DFT results

[ωB97X-D3(BJ)] gaseous BHBr2⁺, doublet, cation of: dibromoborane: ZPE = 0.368 eV
[ωB97X-D3(BJ)] gaseous GeMeBr2⁻, singlet, anion of: dibromo(methyl)germanium: ZPE = 1.023 eV, minimum harmonic frequency ω_min = 77 1/cm, highest ν_harm = 3151 1/cm
[ωB97X-D3(BJ)] gaseous MgI2⁺, doublet, cation of: magnesium diiodide: ZPE = 0.047 eV
[ωB97X-D3(BJ)] gaseous AlMe2(nBu), name: butyldimethylaluminium: ZPE = 5.284 eV
[ωB97X-D3(BJ)] gaseous ZrH2Cl2⁺, doublet, rearranged, cation of: dichlorodihydridozirconium: ZPE = 0.465 eV, minimum harmonic frequency ω_min = 82 1/cm, highest ν_harm = 3851 1/cm
[ωB97X-D3(BJ)] gaseous GaMe(NMe2)2⁺, doublet, cation of: bis(dimethylamido)(methyl)gallium: ZPE = 5.451 eV
[ωB97X-D3(BJ)] gaseous Mg(OAc), name: (acetato)magnesium: ZPE = 1.404 eV, minimum harmonic frequency ω_min = 36 1/cm, highest ν_harm = 3195 1/cm
[ωB97X-D3(BJ)] gaseous MoCl4(NH2)⁻, triplet, anion of: amidotetrachloromolybdenum: ZPE = 0.851 eV, minimum harmonic frequency ω_min = 80 1/cm, highest ν_harm = 3692 1/cm
[ωB97X-D3(BJ)] gaseous AlMe(acac)⁺, singlet, cation of: (acetylacetonato)(methyl)aluminium: ZPE = 4.113 eV
[ωB97X-D3(BJ)] gaseous In(CF3)2⁺, singlet, cation of: bis(trifluoromethyl)indium: ZPE = 0.744 eV
[ωB97X-D3(BJ)] gaseous GeMe2(vinyl)⁺, singlet, cation of: dimethyl(vinyl)germanium: ZPE = 3.158 eV
[ωB97X-D3(BJ)] gaseous RuOCl2, name: dichlorooxoruthenium (remark: a ground state's spin is unsure): ZPE = 0.149 eV